DFT results

DD-PBE0 on HSE06 geometries gives the Cr_{Ti} defect in antiferrodistortive strontium titanate (charge +1, spin 1/2, about C1 symmetry, nucleus: Ti with 6 O at 1.83 to 2.09 Å, 3.94 Å from the atom with the most spin) (remark: hardly checked against measurements for such a metal; some of the distortion may be the host's own) an isotropic ⁴⁷Ti hyperfine coupling a of 0.63 MHz and an axial ⁴⁷Ti hyperfine coupling b (A∥ = a + 2b) of -0.05 MHz. r2SCAN on HSE06 geometries gives the Cr_{Ti} defect in rutile (titanium dioxide) (charge 0, spin 1, about C2 symmetry, nucleus: Ti with 6 O at 1.92 to 2.05 Å, 3.52 Å from the atom with the most spin, mean of 4 alike) (remark: hardly checked against measurements for such a metal; in a test radical the isotropic part was over 25% off the all-electron value) an isotropic ⁴⁷Ti hyperfine coupling a of -0.94 MHz and an axial ⁴⁷Ti hyperfine coupling b (A∥ = a + 2b) of -0.19 MHz.